Relaxed structures from a DFT study of the reaction SiH4* + Br* → SiH3* + HBr* on Si-terminated tetragonal MoSi2(112) precovered with 6.5 Br per nm²

They can include metastable forms and reference structures, such as a clean host or a free molecule. Learned potentials proposed many of the starting structures, and made any amorphous part.

A slab (Br8Mo24Si60), relaxed in rev-vdW-DF2 with the first 48 atoms held:
92
Lattice="12.8556 0 0 -3.222 9.6417 0 0 0 27.5" pbc="T T F"
Si 3.178 3.18 6
Si 9.606 3.18 6
Si -0.039 6.394 6
Si 6.389 6.394 6
Si 3.172 9.608 6
Si 9.6 9.608 6
Si 5.609 2.397 6.673
Si 12.036 2.397 6.673
Si 2.392 5.611 6.673
Si 8.82 5.611 6.673
Si -0.825 8.825 6.673
Si 5.603 8.825 6.673
Mo 1.581 1.583 7.321
Mo 8.009 1.583 7.321
Mo 4.793 4.797 7.321
Mo 11.22 4.797 7.321
Mo 1.576 8.011 7.321
Mo 8.004 8.011 7.321
Si 3.982 0.769 7.968
Si 10.41 0.769 7.968
Si 0.765 3.983 7.968
Si 7.193 3.983 7.968
Si 3.977 7.197 7.968
Si 10.404 7.197 7.968
Si 3.196 3.199 8.641
Si 9.624 3.199 8.641
Si -0.02 6.413 8.641
Si 6.407 6.413 8.641
Si 3.191 9.627 8.641
Si 9.619 9.627 8.641
Mo 5.597 2.385 9.289
Mo 12.024 2.385 9.289
Mo 2.38 5.599 9.289
Mo 8.808 5.599 9.289
Mo -0.836 8.813 9.289
Mo 5.591 8.813 9.289
Si 1.57 1.571 9.937
Si 7.997 1.571 9.937
Si 4.781 4.785 9.937
Si 11.209 4.785 9.937
Si 1.564 7.999 9.937
Si 7.992 7.999 9.937
Si 4 0.787 10.609
Si 10.428 0.787 10.609
Si 0.784 4.001 10.609
Si 7.212 4.001 10.609
Si 3.995 7.215 10.609
Si 10.423 7.215 10.609
Mo 3.169 9.628 11.243
Mo 3.2 3.189 11.302
Mo 9.611 3.193 11.265
Mo -0.004 6.407 11.294
Mo 6.402 6.391 11.277
Mo 9.623 9.623 11.252
Si -0.792 2.404 11.832
Si 5.549 2.41 11.889
Si 8.805 5.601 11.86
Si -0.82 8.832 11.866
Si 5.567 8.845 11.873
Si 2.392 5.61 11.969
Si 8.154 1.53 12.589
Si 4.879 4.781 12.595
Si 1.628 8.053 12.641
Si 1.587 1.568 12.673
Si 11.204 4.793 12.737
Si 7.999 8.007 12.705
Mo 10.384 7.209 13.094
Mo 10.481 0.793 13.151
Mo 0.752 3.955 13.168
Mo 7.263 4.029 13.225
Mo 4.055 7.244 13.154
Mo 3.99 0.744 13.274
Si 9.665 3.164 13.84
Si 6.45 6.362 13.838
Si -0.18 6.625 13.795
Si 9.614 9.545 13.827
Si 3.062 3.373 13.878
Si 6.322 1.595 14.005
Si -0.743 2.305 14.294
Si 9.101 5.535 14.465
Si 5.976 8.652 14.453
Si -0.989 8.881 14.512
Si 2.859 8.962 14.555
Si 3.686 5.507 14.765
Br 0.664 5.375 15.582
Br 3.468 1.917 15.7
Br 6.784 3.102 15.777
Br 9.109 5.576 16.732
Br 6.188 8.777 16.704
Br -1.247 8.63 16.763
Br 2.446 8.814 16.774
Br 4.16 5.327 16.957
